Calculated properties

formula & symmetry & case & method & remark & result \\
\hline
amorphous SiO2 with 4.1 OH/nm² & - & isopropanol adsorbed, 1.45 nm² surface unit cell & transition-state theory on rev-vdW-DF2//r2SCAN+rVV10 & not checked against measurements; one patch of a glass that a learned potential made; the slab has a lower form & kB T² d ln k_des/dT for molecular desorption at 250 °C 0.95 eV; log10 of the rate coefficient for molecular desorption in s⁻¹ at 150 °C 5.9; log10 of the rate coefficient for molecular desorption in s⁻¹ at 250 °C 8.1; log10 of the rate coefficient for molecular desorption in s⁻¹ at 350 °C 9.6; log10 of the rate coefficient for molecular desorption in s⁻¹ at 450 °C 10.6 \\
wurtzite AlN & P63mc & B on Al's site next to a vacancy of N, charge +3, atom: Al with 4 N at 1.82 to 2.21 Å and 2 Al at 2.64 Å, 2.6 Å from the defect & r2SCAN ΔSCF & such values missed their lab check, which had only other elements & Al 2p binding energy shift with respect to the pristine bulk 1.67 eV; initial-state contribution to the Al 2p core-level shift relative to the perfect crystal 1.65 eV; screening contribution to the Al 2p binding-energy shift with respect to the pristine crystal 0.02 eV \\